With PBEsol, we obtain for a (0 1 0)-oriented surface of Tl₂BiSbSe₄ (C2/m) (4.2 Å thick) a specific surface energy of 0.24 J/m².

Calculations on a (100)-oriented slab of ordered Zr₀.₅Ti₀.₅Si (around 7 Å in thickness, indices relative to the ordered structure's axes, outermost Ti exchanged for Hf) with PBEsol yield a work function Φ of 3.64 eV.

With PET-OMAD-S (machine-learned potential), we obtain for ordered Hg₀.₂₅Zn₀.₇₅S (P3m1) a cell volume per atom of 20.6 Å3/atom.

Calculations on a (112̄0)-oriented surface of Cd₃Hg₂S₃Se₂ (R3m) (8.6 Å thick) with r²SCAN+D3(BJ)-ATM yield a theoretical direct gap Eg,dir of 1.437 eV.

Calculations on a (112̄0)-oriented surface of akimotoite (MgSiO₃) (4.7 Å thick) with PBE+D3 (remark: doubtful: it includes the strain energy of another functional's geometry) yield a specific surface energy of 1.68 J/m².

With r2SCAN, we obtain for a (0 0 1)-oriented surface of WCr₂Si₆ (C222) (19.2 Å thick) (remark: doubtful) a work function Φ of 4.14 eV.

With MACE-MPA-0 (machine-learned potential), we obtain for GeSi₅C₅Sn (P3m1) a bulk modulus K of 147 GPa.

Calculations on the point defect Cl(O) (site 1 of 2) in CaPbMo₂O₈ (I4̄) (x_Cl = 6.25%) with PBEsol yield a theoretical maximum gap around the Fermi energy of 2.022 eV and a theoretical energy of the lowest unoccupied state relative to the highest occupied state of 0.393 eV.

Calculations on ordered Cd₀.₅Zn₀.₅O (P3m1) with AM05 yield a theoretical energy of the lowest unoccupied state relative to the highest occupied state of 0.061 eV.

Calculations on BaPbTi2O6 (I4mm) with PBEsol yield a total (electronic + ionic) dielectric constant of 185.9.

With r2SCAN, we obtain for a (0 1 0)-oriented surface of Pd₂Au₃Ag (C2/m) (12.8 Å thick) (remark: doubtful) a N(E) within ~0.2 eV of EF of 0.365 states/eV per atom.

Calculations on a (1 1 0)-oriented surface of B2 CsCl (11.5 Å thick) with PBEsol yield a specific surface energy of 0.17 J/m².

Calculations on a sheet of Ga6TeSe3S2 (Cm) (3 layers) with r²SCAN+rVV10 (remark: doubtful) yield an ionisation energy of 5.94 eV.

With PBEsol, we obtain for Cd₃Se₂S (Cmc2₁) an orientationally averaged effective hole mass (harmonic average) of 0.229 m_0.

With r2SCAN, we obtain for Sn substituting for Ti in VTiCN (R3m) (25% Sn) a N(E) within ~0.4 eV of EF of 0.471 states/eV per atom.

With PET-MAD-S 1.6 (machine-learned potential), we obtain for PtPdTe₄ (P2₁/c) a cell volume per atom of 25.0 Å3/atom.